r2SCAN+rVV10 predicts that Ba2Au4InBi3 in P-4m2 has a reflectivity at 450 nm of 48 %, a reflectivity at 550 nm of 54 %, a reflectivity at 633 nm of 53 % and a reflectivity at 650 nm of 53 %.

r2SCAN gives Ca6MgZn in I4/mmm a reflectivity at 450 nm of 51 %, a reflectivity at 550 nm of 65 %, a reflectivity at 633 nm of 74 % and a reflectivity at 650 nm of 76 %.

r2SCAN gives Ho3Os in Pnma a reflectivity at 450 nm of 52 %, a reflectivity at 550 nm of 52 %, a reflectivity at 633 nm of 52 % and a reflectivity at 650 nm of 52 %.

r2SCAN+rVV10 gives La6GeSe3S2 in C2/m a reflectivity at 450 nm of 22 %, a reflectivity at 550 nm of 23 %, a reflectivity at 633 nm of 27 % and a reflectivity at 650 nm of 28 %.

r2SCAN+rVV10 gives YZrTe4 in P2/m a reflectivity at 450 nm of 31 %, a reflectivity at 550 nm of 39 %, a reflectivity at 633 nm of 39 % and a reflectivity at 650 nm of 39 %.

r2SCAN predicts that ScMgHf in P4/nmm has a reflectivity at 450 nm of 49 %, a reflectivity at 550 nm of 61 %, a reflectivity at 633 nm of 64 % and a reflectivity at 650 nm of 64 %.

r2SCAN predicts that Ca3Ni2In5 in P4/mbm has a reflectivity at 450 nm of 58 %, a reflectivity at 550 nm of 60 %, a reflectivity at 633 nm of 60 % and a reflectivity at 650 nm of 61 %.

r2SCAN predicts that NiPd4Ag2 in Cmmm has a reflectivity at 450 nm of 61 %, a reflectivity at 550 nm of 64 %, a reflectivity at 633 nm of 66 % and a reflectivity at 650 nm of 67 %.

r2SCAN gives Hf4Ni3Pt in Pmm2 a reflectivity at 450 nm of 50 %, a reflectivity at 550 nm of 52 %, a reflectivity at 633 nm of 54 % and a reflectivity at 650 nm of 54 %.

r2SCAN predicts that Pd9In2Sb in P4/mmm has a reflectivity at 450 nm of 62 %, a reflectivity at 550 nm of 65 %, a reflectivity at 633 nm of 65 % and a reflectivity at 650 nm of 66 %.

r2SCAN predicts that Y3Mg3IrCuGa in P-6 has a reflectivity at 450 nm of 57 %, a reflectivity at 550 nm of 62 %, a reflectivity at 633 nm of 59 % and a reflectivity at 650 nm of 58 %.

r2SCAN predicts that LaAgSn2 in Cmcm has a reflectivity at 450 nm of 54 %, a reflectivity at 550 nm of 55 %, a reflectivity at 633 nm of 52 % and a reflectivity at 650 nm of 52 %.